{"formula": "Sc3GaO6", "sg": "No. 146", "xc": "LDA", "density [g cm⁻³]": 4.620, "average nearest-neighbour interatomic distance [Å]": 1.993, "a-axis lattice constant [Å]": 5.200, "unit-cell edge length c [Å]": 13.84, "mean distance d_avg of the 6 nearest atoms from the Sc site [Å]": 2.101}
{"formula": "TaCrN2", "sg": "P-6", "xc": "PBE", "density [g cm⁻³]": 10.39, "average nearest-neighbour interatomic distance [Å]": 2.001, "a-axis lattice constant [Å]": 5.049, "unit-cell edge length c [Å]": 5.668, "average distance from the Cr site to its first coordination shell [Å]": 2.049}
{"formula": "cubic zirconium(III) nitride", "xc": "LDA", "density [g cm⁻³]": 7.619, "average nearest-neighbour interatomic distance [Å]": 2.255, "a-axis lattice constant [Å]": 4.510, "mean distance d_avg of the 6 nearest atoms from the N site [Å]": 2.255, "measured": "density 7.09 g/cm³ (fcc), a = 4.577 Å (fcc)"}
{"formula": "ZrGe3O8", "sg": "No. 65", "xc": "PBEsol", "density [g cm⁻³]": 5.884, "average nearest-neighbour interatomic distance [Å]": 1.917, "a-axis lattice constant [Å]": 6.346, "length of lattice vector b [Å]": 6.491, "unit-cell edge length c [Å]": 5.990, "mean distance d_avg of the 6 nearest atoms from the Zr site [Å]": 2.060}
{"formula": "Ba2SnTiO6", "sg": "No. 225", "case": "uniaxial strain ∥ [001]: +2%", "xc": "PBEsol", "density [g cm⁻³]": 6.607, "average nearest-neighbour interatomic distance [Å]": 2.165, "minimum first-shell coordination distance d_min of Sn [Å]": 2.073, "longest Sn bond length in the first coordination shell [Å]": 2.120, "mean ε_trans [%]": -0.487}
{"formula": "GaInO3", "sg": "Cm", "xc": "PBE", "density [g cm⁻³]": 6.162, "average nearest-neighbour interatomic distance [Å]": 1.977, "a-axis lattice constant [Å]": 12.53, "length of lattice vector b [Å]": 3.226, "unit-cell edge length c [Å]": 6.446, "β (conventional cell) [°]": 105.8}
{"formula": "Mn2NCl", "sg": "No. 156", "xc": "PBEsol", "density [g cm⁻³]": 5.282, "average nearest-neighbour interatomic distance [Å]": 1.948, "a-axis lattice constant [Å]": 3.140, "unit-cell edge length c [Å]": 5.868, "average distance from the Mn site to its first coordination shell [Å]": 1.817}
{"formula": "SiSe2 (silicon(IV) selenide)", "sg": "No. 180", "xc": "PBEsol", "density [g cm⁻³]": 3.289, "average nearest-neighbour interatomic distance [Å]": 2.303, "a-axis lattice constant [Å]": 6.680, "unit-cell edge length c [Å]": 7.291, "mean distance d_avg of the 2 nearest atoms from the Se site [Å]": 2.303, "measured": "SiSe2 (phase not stated): density 3.665 g/cm³"}
{"formula": "ordered PbSi0.5Ge1.5", "sg": "No. 156", "xc": "PBE", "density [g cm⁻³]": 6.259, "average nearest-neighbour interatomic distance [Å]": 2.625, "a-axis lattice constant [Å]": 4.329, "unit-cell edge length c [Å]": 10.80, "mean distance d_avg of the 4 nearest atoms from the Pb site [Å]": 2.719}
{"formula": "ordered MgS0.5Se0.5", "sg": "No. 8", "xc": "PBEsol", "density [g cm⁻³]": 2.732, "average nearest-neighbour interatomic distance [Å]": 2.480, "a-axis lattice constant [Å]": 15.00, "length of lattice vector b [Å]": 4.123, "unit-cell edge length c [Å]": 7.134, "β (conventional cell) [°]": 118.4}
{"formula": "HfSTe", "sg": "No. 164", "xc": "PBE+D3(BJ)", "density [g cm⁻³]": 7.453, "average nearest-neighbour interatomic distance [Å]": 2.661, "a-axis lattice constant [Å]": 3.657, "unit-cell edge length c [Å]": 13.01, "mean distance d_avg of the 6 nearest atoms from the Hf site [Å]": 2.725}
{"formula": "GaBP2", "sg": "No. 115", "xc": "PBE", "density [g cm⁻³]": 3.713, "average nearest-neighbour interatomic distance [Å]": 2.123, "a-axis lattice constant [Å]": 3.505, "unit-cell edge length c [Å]": 5.186, "mean distance d_avg of the 4 nearest atoms from the Ga site [Å]": 2.314}
{"formula": "HfZr2SnSe8", "sg": "No. 8", "xc": "r2SCAN+D3(BJ)", "density [g cm⁻³]": 5.960, "average nearest-neighbour interatomic distance [Å]": 2.670, "a-axis lattice constant [Å]": 14.00, "length of lattice vector b [Å]": 3.781, "unit-cell edge length c [Å]": 13.18, "β (conventional cell) [°]": 117.4}
{"formula": "Cs2SeBr3I3", "sg": "No. 160", "xc": "PBEsol", "density [g cm⁻³]": 4.722, "average nearest-neighbour interatomic distance [Å]": 2.949, "a-axis lattice constant [Å]": 7.864, "unit-cell edge length c [Å]": 19.01, "mean distance d_avg of the 6 nearest atoms from the Se site [Å]": 2.692}
{"formula": "K2NiF4 (dipotassium nickel tetrafluoride)", "sg": "No. 139", "xc": "PBEsol", "remark": "not the ground state", "density [g cm⁻³]": 3.404, "average nearest-neighbour interatomic distance [Å]": 2.173, "a-axis lattice constant [Å]": 4.002, "unit-cell edge length c [Å]": 12.96, "mean distance d_avg of the 6 nearest atoms from the Ni site [Å]": 1.999, "measured": "a = 4.013, c = 13.088 Å (K2NiF4 type)"}
{"formula": "WSTe", "sg": "No. 187", "xc": "rVV10", "density [g cm⁻³]": 8.547, "average nearest-neighbour interatomic distance [Å]": 2.611, "a-axis lattice constant [Å]": 3.389, "unit-cell edge length c [Å]": 13.42, "mean distance d_avg of the 6 nearest atoms from the W site [Å]": 2.611}